2H-aluminum nitride, ruthenium substituting for aluminum, charge +2, spin 1/2, about Cs symmetry, nucleus: Ru with 4 N at 1.86 to 1.96 Å, part of the defect and with the most spin; PBEsol on HSE06 geometries (remark: transition-metal guests' couplings missed their lab check; the orbital term is left out, and may be large); isotropic hyperfine coupling constant a_iso for ruthenium-101: 36.4 MHz; axial HFC constant b for Ru-101 (A_parallel = a + 2b): -27.1 MHz